First-principles data

orthorhombic TlPS3 (#71); r2SCAN+SOC; theoretical minimum direct band gap: 2.015 eV
tetragonal germanium diselenide (#122), +3% biaxial strain parallel to (110), zero out-of-plane strain; r2SCAN+D3(BJ)-ATM; mean high-frequency relative permittivity: 6.224; polarization-averaged long-wavelength refractive index: 2.495; vs measured: unstrained GeSe2 (phase not stated): refractive index 3.32 (at 589 nm, greatest principal value)
trigonal CdLiRbO2 (#156); GGA-PBEsol; hole conductivity effective mass (directional harmonic mean): 0.925 mₑ; Hill shear modulus: 30.31 GPa; isotropic Young's modulus in the Voigt–Reuss–Hill (VRH) scheme: 78.18 GPa; stiffness matrix element C11: 93.01 GPa; stiffness matrix element C12: 36.80 GPa
tetragonal Ir4GeSi (#123), lattice parameters set to Ni4GeSi values; r2SCAN+rVV10; average DOS within approximately ±0.2 eV of the Fermi level: 0.564 states/eV per atom
tetragonal CuIrMg4 (#97); rev-vdW-DF2; theoretical bandgap energy: 0.00 eV
orthorhombic WTa3 (#63), lattice parameters set to V3W values; DFT-LDA; average DOS within approximately ±0.2 eV of the Fermi level: 0.811 states/eV per atom
rhombohedral Ba2NI (#166); PET-OMAD-S (machine-learned potential) (remark: without LO-TO splitting); highest-frequency Γ mode without LO–TO splitting: 335 1/cm
Sc2N (P63mc), +1.2% biaxial strain in the (11-20) plane; HSE06 hybrid DFT; average DOS within approximately ±0.2 eV of the Fermi level: 0.536 states/eV per atom; strain energy per atom: 3.351 meV atom⁻¹; mean biaxial stress (tension positive): 2.702 GPa